| Formula | Symmetry | Case | Functional | Remark | Result |
|---|---|---|---|---|---|
| TiMnCoGa | F-43m | neutral Ga-on-Ti antisite, 32-atom cell | DFT-r2SCAN | doubtful | mean radial shift ⟨Δr⟩ of the defect's first neighbours (negative if inward) -0.061 Å; maximum host-atom displacement Δr_max 0.119 Å |
| La5Pd5Zn2 | C2/m | neutral Pd-on-Zn antisite, 36-atom cell | DFT-r2SCAN | - | mean radial shift ⟨Δr⟩ of the defect's first neighbours (negative if inward) 0.164 Å; maximum host-atom displacement Δr_max 0.375 Å |
| Ti2TaB6 | P-31m | neutral B vacancy, 27-atom cell | DFT-r2SCAN | - | mean radial shift ⟨Δr⟩ of the defect's first neighbours (negative if inward) 0.029 Å; maximum host-atom displacement Δr_max 0.037 Å |
| NiHg2TeO6 | R-3, no. 148 | Te_Hg^0, periodic cell with 40 atoms | DFT-r2SCAN | not the ground state | mean radial shift ⟨Δr⟩ of the defect's first neighbours (negative if inward) 0.035 Å; maximum host-atom displacement Δr_max 0.422 Å |
| W3Nb5 | P4/mmm, no. 123 | V_Nb^0 (site 1 of 3), periodic cell with 32 atoms | DFT-r2SCAN | - | mean radial shift ⟨Δr⟩ of the defect's first neighbours (negative if inward) -0.029 Å; maximum host-atom displacement Δr_max 0.040 Å |
| PdMn2Sc3Ge3 | Amm2, no. 38 | Ge_Pd^0, periodic cell with 36 atoms | DFT-PBEsol | not the ground state | mean radial shift ⟨Δr⟩ of the defect's first neighbours (negative if inward) 0.014 Å; maximum host-atom displacement Δr_max 0.101 Å |
| BiCuPd14 | Amm2, no. 38 | V_Pd^0 (site 3 of 7), periodic cell with 32 atoms | DFT-r2SCAN | - | mean radial shift ⟨Δr⟩ of the defect's first neighbours (negative if inward) -0.036 Å; maximum host-atom displacement Δr_max 0.117 Å |
| Sn2Ni2BaO7 | I4/mmm, no. 139 | V_O^0 (3-fold site), periodic cell with 24 atoms | DFT-PBEsol | not the ground state | mean radial shift ⟨Δr⟩ of the defect's first neighbours (negative if inward) -0.100 Å; maximum host-atom displacement Δr_max 0.363 Å |
| GaIrRuMn | R3m, no. 160 | Ru_Ga^0, periodic cell with 32 atoms | DFT-PBEsol | - | mean radial shift ⟨Δr⟩ of the defect's first neighbours (negative if inward) 0.036 Å; maximum host-atom displacement Δr_max 0.229 Å |
| AuYSi | P6_3/mmc, no. 194 | Au_Si^0, periodic cell with 24 atoms | DFT-r2SCAN | - | mean radial shift ⟨Δr⟩ of the defect's first neighbours (negative if inward) 0.205 Å; maximum host-atom displacement Δr_max 0.205 Å |
| Al2InScN4 | P3m1, no. 156 | V_N^0 (next to 3 Al and 1 In), periodic cell with 32 atoms | DFT-r2SCAN | - | mean radial shift ⟨Δr⟩ of the defect's first neighbours (negative if inward) -0.003 Å; maximum host-atom displacement Δr_max 0.336 Å |
| Sn5Si2Ge7 | R3m, no. 160 | V_Sn^0 (site 5 of 5), periodic cell with 42 atoms | DFT-r2SCAN | doubtful: a label or description may not fit the structure that was computed | mean radial shift ⟨Δr⟩ of the defect's first neighbours (negative if inward) -0.767 Å |